the reaction Ir(acac)(CO)2* → Ir(CO)2* + acac* on Ir(211) precovered with 5.5 H per nm², 1.82 nm² cell, acac: acetylacetonate; r²SCAN+rVV10//rev-vdW-DF2 (remark: the same calculation in rev-vdW-DF2 missed its lab check on clean surfaces' barriers; an adsorbed state may be short-lived); ETS − EIS, with the adsorbed reactant as initial state 0.33 eV
reaction Ru(acac)2(CO)2* → Ru(acac)(CO)2* + acac* on Ru(10-11), acac: acetylacetonate; optB88-vdW//rev-vdW-DF2 (remark: the same calculation in rev-vdW-DF2 missed its lab check); ETS − EIS, with the adsorbed reactant as initial state 0.15 eV; energy of the activated complex relative to the reactant in the gas phase -4.14 eV